Computed values

| compound | system | method | remark | ⁸⁹Y principal hyperfine coupling constant (smallest in magnitude) [MHz] | intermediate-magnitude principal value of the ⁸⁹Y hyperfine tensor [MHz] | largest-magnitude principal value of the ⁸⁹Y hyperfine tensor [MHz] |
|---|---|---|---|---|---|---|
| cubic Y2O3 | defect pair of a F atom occupying an O lattice site and a Hf atom occupying an Y lattice site (FO–HfY), charge -2, spin 1, on the Y site with 6 O at a mean 2.28 Å, about C1 symmetry, nucleus: Y with 6 O at 2.28 to 2.35 Å, 3.75 Å from the atom with the most spin | HSE06 | hardly checked against measurements for such a metal; the orbital term is left out, and may be large; the isotropic part lacks core polarization | -19.4 | -19.6 | -22.7 |
| corundum (Al2O3) | defect pair of a C atom occupying an O lattice site and an Y atom occupying an Al lattice site (CO–YAl), charge -1, spin 1/2, about C1 symmetry, nucleus: Y with 5 O at 2.07 to 2.29 Å and 1 C at 2.20 Å, part of the defect, 2.2 Å from the atom with the most spin | HSE06 | the isotropic part lacks core polarization | -82.0 | -82.2 | -115 |